Within optB86b-vdW+U, K4Mg3NiF12 (Im-3m) is found to have a magnetic moment of 0.10 μB per atom. HfTa2C3 (I4/mmm) was studied in DFT (PBE), where its density of states within about 0.2 eV of the Fermi level equals 0.281 states/eV per atom. Within r2SCAN meta-GGA, a neutral chlorine-site vacancy (VCl) in PbFCl-type BaFCl (24-atom host supercell) is found to have a theoretical widest gap near the Fermi level of 4.615 eV and a theoretical gap between filled and empty levels of 0.916 eV. SnSi5C4Ge2 (P1) was studied in DFT (PBEsol), where its density of states within about 0.4 eV of the Fermi level equals 0.140 states/eV per atom.